First-principles data

ωB97M-V/C-PCM//B3LYP-D4 with no outer waters predicts that the reaction of [Cu(H2O)6]²⁺ with CH3S⁻ in water to give [Cu(CH3S)(H2O)4]⁺ and 2 H2O (ligand, in any protonation state: methanethiolate) (remark: the same calculation in ωB97M-V/SMD missed its lab check) has a lg K for complex formation at 25 °C of 18.3.
ωB97M-V/C-PCM//B3LYP-D4 with no outer waters predicts that the aqueous-phase equilibrium with reactants [Cu(C2H3N3)(H2O)2]⁺ + C2H3N3 and products [Cu(C2H3N3)2]⁺ + 2 H2O (ligand, in any protonation state: 1,2,4-triazole) (remark: the same calculation in ωB97M-V/SMD missed its lab check) has a lg K for complex formation at 25 °C of 5.0.
ωB97M-V/SMD//B3LYP-D4 with no outer waters gives the aqueous equilibrium [Al(H2O)6]³⁺ + C6H6NO6³⁻ ⇌ [Al(C6H6NO6)(H2O)2] + 4 H2O (ligand, in any protonation state: nitrilotriacetate) (remark: this method missed its lab check; the method's mean absolute error on like measurements is 8.1 log units) a lg K for complex formation at 25 °C of 46.5 and a standard-state reaction Gibbs free energy (25 °C) of -265.6 kJ mol⁻¹.
ωB97M-V/C-PCM//B3LYP-D4 with no outer waters gives the complex formation step [CoCl5(H2O)]²⁻ + Cl⁻ ⇄ [CoCl6]³⁻ + H2O in aqueous medium (remark: the same calculation in ωB97M-V/SMD missed its lab check; a closed shell was kept, though an open one is lower; a species may have a lower form) a lg K for complex formation at 25 °C of -4.2.
r²SCAN-D4/SMD//B3LYP-D4 with no outer waters predicts that the formation of [Cu(C6H5N3)(H2O)5]²⁺ from [Cu(H2O)6]²⁺ and C6H5N3 in aqueous solution with release of H2O (ligand, in any protonation state: benzotriazole) (remark: the same calculation in ωB97M-V/SMD missed its lab check; the method's mean absolute error on like measurements is 8.8 log units; a structure keeps a stray imaginary mode) has a lg K for complex formation at 25 °C of 3.4.
LC-ωPBE-D3(BJ)/SMD//B3LYP-D4 with no outer waters gives the formation of [Pb(C6H5O7)(H2O)2]⁻ from [Pb(H2O)6]²⁺ and C6H5O7³⁻ with release of 4 H2O in aqueous solution (ligand, in any protonation state: citrate) (remark: the same calculation in ωB97M-V/SMD missed its lab check; the method's mean absolute error on like measurements is 8.8 log units) a lg K for complex formation at 25 °C of 22.1.
PBE0-D3(BJ)/SMD//B3LYP-D4 with 12 explicit outer waters gives the aqueous equilibrium [Ru(H2O)6]³⁺ + P2O7⁴⁻ ⇌ [Ru(P2O7)(H2O)4]⁻ + 2 H2O (ligand, in any protonation state: pyrophosphate) (remark: the same calculation in ωB97M-V/SMD missed its lab check; the method's mean absolute error on like measurements is 2.2 log units) a lg K for complex formation at 25 °C of 19.7.
PBE0-D3(BJ)/SMD//B3LYP-D4 with no outer waters gives the complexation equilibrium [Ru(H2O)6]²⁺ + SO4²⁻ ⇌ [Ru(SO4)(H2O)5] + H2O in water (ligand, in any protonation state: sulfate) (remark: the same calculation in ωB97M-V/SMD missed its lab check; the method's mean absolute error on like measurements is 8.8 log units; a structure keeps a stray imaginary mode) a lg K for complex formation at 25 °C of 12.6.
PBE0-D3(BJ)/SMD//B3LYP-D4 with no outer waters predicts that the reaction of [Zn(H2O)6]²⁺ with C3H6NO2⁻ in water to give [Zn(C3H6NO2)(H2O)4]⁺ and 2 H2O (ligand, in any protonation state: β-alaninate) (remark: the same calculation in ωB97M-V/SMD missed its lab check; the method's mean absolute error on like measurements is 8.8 log units) has a lg K for complex formation at 25 °C of 13.2.
r²SCAN-D4/SMD//B3LYP-D4 with no outer waters gives the complexation equilibrium [Ba(H2O)9]²⁺ + C2H4NO2⁻ ⇌ [Ba(C2H4NO2)(H2O)8]⁺ + H2O in water (ligand, in any protonation state: glycinate) (remark: the same calculation in ωB97M-V/SMD missed its lab check; the method's mean absolute error on like measurements is 8.8 log units) a lg K for complex formation at 25 °C of 3.6.
r²SCAN-D4/SMD//B3LYP-D4 with no outer waters predicts that the aqueous equilibrium [In(H2O)6]³⁺ + CN⁻ ⇌ [In(CN)(H2O)6]²⁺ (ligand, in any protonation state: cyanide) (remark: the same calculation in ωB97M-V/SMD missed its lab check; the method's mean absolute error on like measurements is 8.8 log units) has a lg K for complex formation at 25 °C of 13.4.
LC-ωPBE-D3(BJ)/SMD//B3LYP-D4 with no outer waters gives the solution-phase equilibrium C4H4O6²⁻ + [Sr(H2O)9]²⁺ ⇌ [Sr(C4H4O6)(H2O)7]⁰ + 2 H2O (solvent: water) (ligand, in any protonation state: L-tartrate) (remark: the same calculation in ωB97M-V/SMD missed its lab check; the method's mean absolute error on like measurements is 8.8 log units) a lg K for complex formation at 25 °C of 2.5.
LC-ωPBE-D3(BJ)/SMD//B3LYP-D4 with no outer waters predicts that the formation of [Fe(C2H3O3)(H2O)4]²⁺ and 2 H2O from [Fe(H2O)6]³⁺ and C2H3O3⁻ in aqueous solution (ligand, in any protonation state: glycolate) (remark: the same calculation in ωB97M-V/SMD missed its lab check; the method's mean absolute error on like measurements is 8.8 log units) has a lg K for complex formation at 25 °C of 15.1.
ωB97M-V/SMD//B3LYP-D4 with no outer waters predicts that the complexation equilibrium [Ni(H2O)6]²⁺ + S2O3²⁻ ⇌ [Ni(S2O3)(H2O)5] + H2O in water (ligand, in any protonation state: thiosulfate) (remark: this method missed its lab check; the method's mean absolute error on like measurements is 8.1 log units) has a lg K for complex formation at 25 °C of 11.3 and a standard-state reaction Gibbs free energy (25 °C) of -64.5 kJ mol⁻¹.
ωB97M-V/SMD//B3LYP-D4 with 12 explicit outer waters predicts that the solution-phase equilibrium C4H5NO4²⁻ + [Zn(H2O)6]²⁺ ⇌ [Zn(C4H5NO4)(H2O)3]⁰ + 3 H2O (solvent: water) (ligand, in any protonation state: iminodiacetate) (remark: this method missed its lab check; the method's mean absolute error on like measurements is 1.8 log units; a structure keeps a stray imaginary mode) has a lg K for complex formation at 25 °C of 14.1 and a standard-state reaction Gibbs free energy (25 °C) of -80.2 kJ mol⁻¹.
r²SCAN-D4/SMD//B3LYP-D4 with 12 explicit outer waters predicts that the complexation equilibrium [Pt(H2O)4]²⁺ + C3H3N2⁻ ⇌ [Pt(C3H4N2)(OH)(H2O)2]⁺ + H2O in water (ligand, in any protonation state: pyrazole) (remark: the same calculation in ωB97M-V/SMD missed its lab check; the method's mean absolute error on like measurements is 1.9 log units) has a lg K for complex formation at 25 °C of 20.9.
r²SCAN-D4/SMD//B3LYP-D4 with no outer waters gives the reaction of [Ru(C2H4NO2)(H2O)4]²⁺ with C2H4NO2⁻ in water to give [Ru(C2H4NO2)2(H2O)2]⁺ and 2 H2O (ligand, in any protonation state: glycinate) (remark: the same calculation in ωB97M-V/SMD missed its lab check; the method's mean absolute error on like measurements is 8.8 log units) a lg K for complex formation at 25 °C of 23.7.
r²SCAN-D4/SMD//B3LYP-D4 with no outer waters gives [BiCl4(H2O)2]⁻ + Cl⁻ = [BiCl5(H2O)]²⁻ + H2O (aqueous) (remark: the same calculation in ωB97M-V/SMD missed its lab check; the method's mean absolute error on like measurements is 8.8 log units) a lg K for complex formation at 25 °C of 5.3.
ωB97M-V/SMD//B3LYP-D4 with 12 explicit outer waters gives [Y(H2O)8]³⁺(aq) + C4H4O6²⁻(aq) ⇌ [Y(C4H4O6)(H2O)5]⁺(aq) + 3 H2O (ligand, in any protonation state: L-tartrate) (remark: this method missed its lab check; the method's mean absolute error on like measurements is 1.8 log units) a lg K for complex formation at 25 °C of 8.7 and a standard-state reaction Gibbs free energy (25 °C) of -49.8 kJ mol⁻¹.
ωB97M-V/C-PCM//B3LYP-D4 with no outer waters gives the aqueous equilibrium [Co(H2O)6]²⁺ + C5H8NO2⁻ ⇌ [Co(C5H8NO2)(H2O)4]⁺ + 2 H2O (ligand, in any protonation state: L-prolinate) (remark: the same calculation in ωB97M-V/SMD missed its lab check) a lg K for complex formation at 25 °C of 17.0.
LC-ωPBE-D3(BJ)/SMD//B3LYP-D4 with no outer waters gives the aqueous complexation reaction [Ce(H2O)8]³⁺ + C2H4NO2⁻ = [Ce(C2H4NO2)(H2O)7]²⁺ + H2O (ligand, in any protonation state: glycinate) (remark: the same calculation in ωB97M-V/SMD missed its lab check; the method's mean absolute error on like measurements is 8.8 log units) a lg K for complex formation at 25 °C of 7.2.
PBE0-D3(BJ)/SMD//B3LYP-D4 with no outer waters predicts that the solution-phase equilibrium C4H4O5²⁻ + [Co(H2O)6]²⁺ ⇌ [Co(C4H4O5)(H2O)3]⁰ + 3 H2O (solvent: water) (ligand, in any protonation state: L-malate) (remark: the same calculation in ωB97M-V/SMD missed its lab check; the method's mean absolute error on like measurements is 8.8 log units) has a lg K for complex formation at 25 °C of 13.6.
ωB97M-V/C-PCM//B3LYP-D4 with no outer waters predicts that [Ru(C3H4N2)(H2O)5]^3+ + C3H4N2 <=> [Ru(C3H4N2)2(H2O)4]^3+ + H2O (aqueous) (ligand, in any protonation state: imidazole) (remark: the same calculation in ωB97M-V/SMD missed its lab check) has a lg K for complex formation at 25 °C of 13.8.
r²SCAN-D4/SMD//B3LYP-D4 with 12 explicit outer waters gives the aqueous equilibrium [Zn(SO4)(H2O)5] + SO4²⁻ ⇌ [Zn(SO4)2(H2O)4]²⁻ + H2O (ligand, in any protonation state: sulfate) (remark: the same calculation in ωB97M-V/SMD missed its lab check; the method's mean absolute error on like measurements is 1.9 log units) a lg K for complex formation at 25 °C of 1.3.